Calculated properties

The band of the Si-O stretch of O bonded to Hf and Si (mixed with the symmetric Hf-O stretch of O bonded to Hf and Si; motion of the slab's own bonds; the higher in wavenumber of 2 such; one mode per cell) at the reacting site before the step (O)2HfCl2* + H2O → (O)2HfCl(OH)* + HCl (earlier: HfCl4 binds at O-H and loses Cl as HCl, then the grafted group loses Cl as HCl to another O-H) on amorphous SiO2 with 4.1 OH/nm² (1.5 nm² cell) was studied in DFT-PBEsol (remark: one small patch, and a learned potential made the glass), where its average length of the stretching bonds equals 1.610 Å.
The band of the Hf-N stretch of NH2 bonded to Hf and N (mixed with the symmetric Hf-N stretch of NH2 bonded to Hf and Si; one mode per cell) at the reacting site after the step N-HfCl3* + N2H4 → N-HfCl2(NHNH2)* + HCl (earlier: HfCl4 binds at N-H and loses Cl as HCl) on β-Si3N4(0001) (NH2: 6.0 nm⁻², NH: 6.0 nm⁻²) (1.5 nm² cell) was studied in r2SCAN+rVV10 (remark: the product may have lower forms), where its average length of the stretching bonds equals 2.295 Å and its k∥ (Cartesian, interatomic, along the bond) equals 5.2 eV/Å².